DFT results

According to GGA-PBEsol, a (100) slab of Tl2MnSiSe4 (I-42m) (t_film = 4.0 Å) (remark: not the ground state) has a net magnetic moment of 0.62 μB/atom.
At the MACE-MPA-0 (machine-learned potential) level, MgCd3HgO5 (Cm) shows a shear modulus (Hill average) of 37.02 GPa, a Young's modulus (Hill average) of 100.4 GPa, a highest zone-centre vibration of the computed cell of 396.0 cm⁻¹, a Poisson's ratio (Hill average) of 0.356, a longitudinal speed of sound in a polycrystal of 4.527 km/s and a transverse speed of sound in a polycrystal of 2.143 km/s.
At the HSE06 level, a neutral Se interstitial in WMoSe3Te (Pmm2) (24-atom cell) (remark: doubtful: the cells may differ in a second way, such as a distortion that only some of them made, so their differences needn't come from the stated change) shows a theoretical widest gap near the Fermi level of 0.715 eV and a theoretical gap between filled and empty levels of 0.715 eV.
At the GGA-PBEsol level, ZrAg5 (C2/m) shows a density of states within about 0.2 eV of the Fermi level of 0.461 states/eV per atom, a shear modulus (Hill average) of 38.28 GPa, a Young's modulus (Hill average) of 103.8 GPa, a Poisson's ratio (Hill average) of 0.355, a longitudinal speed of sound in a polycrystal of 4.125 km/s and a transverse speed of sound in a polycrystal of 1.955 km/s.
At the GGA-PBEsol level, the Cu_{Cd} defect in Ag2CdSiS4 (Pmn21) (substituted fraction x = 1/4) (remark: doubtful) shows a net spin moment of the cell of 0.320 μB and a largest spin moment on one atom of 0.052 μB.
According to GGA-PBEsol, the neutral Au_{In} defect (site 4 of 4) in Au5Ag3In6Sn2 (Pmm2) (32-atom supercell) has a density of states within about 0.4 eV of the Fermi level of 0.331 states/eV per atom.
According to HSE06, the Sc_{V} defect in t-LaVO4 (substituted fraction x = 1/6) (remark: doubtful) has a net spin moment of the cell of 2 μB.
According to r²SCAN+rVV10, a (100) slab of Ti2RuB2 (P4/mbm) (t_film = 11.6 Å) has a surface energy of 4.03 J/m2.